## clean Al(111), band of the Mo-F stretch of F bonded to Al and Mo (the 3rd highest in wavenumber of 3 such; one mode per cell) at the reacting site after the step MoF6 → MoF5* + F*, 1.1 nm² supercell
PBEsol results
remark: not checked against measurements; the product may have lower forms
infrared intensity (per cell, field normal to the surface): 1.0 km/mol

## hydroxylated m-HfO₂(-111) with 2.3 terminal and 2.3 bridging OH groups per nm², band of the bend of OH bonded to two Hf (the 2nd highest in wavenumber of 6 such; one mode per cell) at the reacting site after the step O-H* + TaCl5 → O-TaCl4* + HCl, 1.3 nm² supercell
PBEsol results
remark: not checked against measurements; the product may have lower forms; rough, from few k-points
infrared intensity (per cell, summed over both in-plane directions): 120 km/mol